bare TiN(100), reaction [C4H9S]* + MoOCl4 → Cl* + [C4H9S]MoOCl3* at a full inhibitor layer of butanethiol (bound by BuSH → C4H9S* + ½ H2; 5.6 per nm²), less one molecule per cell,, 1.78 nm² cell by rev-vdW-DF2//r2SCAN+rVV10 (remark: not checked against measurements; the reference layer relaxed to a lower form; the top may be a constrained point on the way into the layer) → TS energy relative to separated reactants -0.45 eV
LuRuB4 (Pbam), r2SCAN structure, axes c < a < b by HSE06 + Boltzmann transport with a constant mean free path (remark: not checked against measurements) → three-axis average of the transverse orbital MR at a field-mean free path product of 100 T nm 1.1 %, three-axis average of the transverse orbital MR at a field-mean free path product of 1000 T nm 39 %, ordinary (orbital) longitudinal magnetoresistance averaged over three axes at a field–mean-free-path product of 100 T nm 0.29 %, ordinary (orbital) longitudinal magnetoresistance averaged over three axes at a field–mean-free-path product of 1000 T nm 5.5 %